First-principles data

Crystal  Symmetry  Case  Theory  Remark  Result
Ga₂BiSbO₈  Cmmm, #65  neutral gallium on the bismuth site, 48-atom simulation cell  r²SCAN+D4  -  M_tot per cell 1.999 μB; largest local magnetic moment (spin contribution) 0.688 μB
orthorhombic iron disilicide  -  substitutional silver on the iron site (site 2 of 2), substituted fraction x = 1/8  PBEsol+SOC  doubtful: the moment doesn't fit the electron count, so bands are partly filled on this k-mesh  M_tot per cell 1.757 μB; largest local magnetic moment (spin contribution) 0.445 μB; magnitude of the largest atomic orbital magnetic moment 0.007 μB
BaScIrO6  P312  neutral Ba interstitial, 27-atom cell  HSE06  -  M_tot per cell 8 μB; largest local magnetic moment (spin contribution) 1.508 μB
Mg₃WO₆  P2₁/c, #14  substitutional tantalum on the tungsten site, substituted fraction x = 1/4  r2SCAN  -  M_tot per cell 1 μB; largest local magnetic moment (spin contribution) 0.222 μB
Li₂InGaS₄  I4̄, #82  substitutional lead on the gallium site, substituted fraction x = 1/4  LDA  doubtful  M_tot per cell 0.019 μB; largest local magnetic moment (spin contribution) 0.002 μB
Sc2ZnO4  Fd-3m  Cu substituting for Zn, 1 in 4  r2SCAN  -  M_tot per cell 1 μB; largest local magnetic moment (spin contribution) 0.721 μB
sodium hexafluorostannate(IV)  P3̄1m, #162  neutral fluorine vacancy, 27-atom simulation cell  r2SCAN  -  M_tot per cell 1 μB; largest local magnetic moment (spin contribution) 0.152 μB
HfCrFeAl  F4̄3m, #216  substitutional nickel on the iron site, substituted fraction x = 1/8  r²SCAN+rVV10  doubtful  M_tot per cell 26 μB; largest local magnetic moment (spin contribution) 3.321 μB
LiNbO3-type zinc metagermanate  -  substitutional boron on the germanium site, substituted fraction x = 1/8  LDA+U  -  M_tot per cell 0.998 μB; largest local magnetic moment (spin contribution) 0.140 μB
Ca₂TiO₄  Fddd, #70  neutral titanium vacancy, 28-atom simulation cell  PBEsol  doubtful: the run may have ended in a false, metastable or unconverged electronic or spin state  M_tot per cell 4 μB; largest local magnetic moment (spin contribution) 0.935 μB
Pb3Hf2TiO9  P3m1  neutral Ti-on-Pb antisite (site 1 of 3), 30-atom cell  PBEsol+SOC  -  M_tot per cell 1.991 μB; largest local magnetic moment (spin contribution) 1.295 μB; magnitude of the largest atomic orbital magnetic moment 0.031 μB
wurtzite gallium mononitride  -  substitutional cobalt on the gallium site, substituted fraction x = 1/18  LDA  -  M_tot per cell 4 μB; largest local magnetic moment (spin contribution) 2.581 μB
Na2H4BO4Cl  P4/nmm  Te substituting for Cl, 1 in 4  r2SCAN  -  M_tot per cell 1 μB; largest local magnetic moment (spin contribution) 0.372 μB
silver thioaluminate  P3m1, #156  substitutional iron on the silver site, substituted fraction x = 1/9  PBEsol  -  M_tot per cell 3 μB; largest local magnetic moment (spin contribution) 2.661 μB
In₃Al₅PAs₇  R3m, #160  neutral arsenic vacancy (site 1 of 7), 48-atom simulation cell  PBEsol  doubtful: it relaxed to a cell whose proportions differ from the given one's by over 8%  M_tot per cell 0.333 μB; largest local magnetic moment (spin contribution) 0.044 μB
Na₂CdGeSe₄  I4̄, #82  substitutional antimony on the germanium site, substituted fraction x = 1/4  PBEsol  -  M_tot per cell 0.926 μB; largest local magnetic moment (spin contribution) 0.127 μB
orthorhombic SrSnO3  Pnma  Cr substituting for Sn, 1 in 8  PBEsol  -  M_tot per cell 2 μB; largest local magnetic moment (spin contribution) 1.715 μB
KPbIrH₆  P3m1, #156  substitutional tin on the iridium site, 12.5% Sn substitution  r2SCAN  doubtful  M_tot per cell 0.500 μB; largest local magnetic moment (spin contribution) 0.064 μB
Ba2Ag2SeTeF2  P4mm  Bi substituting for Se, 1 in 4  HSE06  doubtful  M_tot per cell 1 μB
MgCd₃S₂Se₂  R3m, #160  substitutional bismuth on the magnesium site, substituted fraction x = 1/4  r2SCAN  -  M_tot per cell 1 μB; largest local magnetic moment (spin contribution) 0.315 μB
KLaO₂  P6₃/mmc, #194  neutral potassium vacancy, 32-atom simulation cell  SCAN+rVV10  -  M_tot per cell 1 μB; largest local magnetic moment (spin contribution) 0.072 μB
Sr₂LuNbO₆  P2₁/c, #14  neutral lutetium vacancy, 40-atom simulation cell  WC  -  M_tot per cell 3 μB; largest local magnetic moment (spin contribution) 0.465 μB
half-Heusler TiPtGe  F-43m  Ru substituting for Ti, 1 in 8  r²SCAN+rVV10  -  M_tot per cell 4 μB; largest local magnetic moment (spin contribution) 2.283 μB
sillimanite (Al2SiO5)  Pnma  Bi substituting for Si, 1 in 4  PBEsol  -  M_tot per cell 1 μB; largest local magnetic moment (spin contribution) 0.331 μB
PtNi₃O₆  R3, #146  neutral platinum on the nickel site (site 3 of 3), 40-atom simulation cell  LDA  doubtful  M_tot per cell 0.216 μB; largest local magnetic moment (spin contribution) 1.201 μB
Cu₂Al₂SSe₃  C2, #5  substitutional cobalt on the copper site, 12.5% Co substitution  LDA  -  M_tot per cell 2 μB; largest local magnetic moment (spin contribution) 1.748 μB
GaAl5N4P2  Cm  neutral Al-on-P antisite (site 2 of 2), 24-atom cell  HSE06  doubtful  M_tot per cell 0.500 μB; largest local magnetic moment (spin contribution) 0.093 μB
Ga₂PbBr₆  R3, #146  neutral bromine vacancy (site 2 of 2), 36-atom simulation cell  rVV10  -  M_tot per cell 1 μB; largest local magnetic moment (spin contribution) 0.176 μB
SnSb₂Te₄  R3̄m, #166  substitutional manganese on the antimony site, substituted fraction x = 1/8  LDA  doubtful: the moment doesn't fit the electron count, so bands are partly filled on this k-mesh  M_tot per cell 4.64 μB; largest local magnetic moment (spin contribution) 4.029 μB
hexagonal zinc monosulfide  -  substitutional nickel on the zinc site, substituted fraction x = 1/18  HSE06  -  M_tot per cell 2 μB; largest local magnetic moment (spin contribution) 1.550 μB
Ni2SiO4  Fd-3m  Au substituting for Ni, 1 in 16  r2SCAN  -  M_tot per cell 31 μB; largest local magnetic moment (spin contribution) 1.687 μB
GeSiN₂O  Cc, #9  substitutional gallium on the silicon site, 16.7% Ga substitution  r2SCAN  -  M_tot per cell 1 μB; largest local magnetic moment (spin contribution) 0.154 μB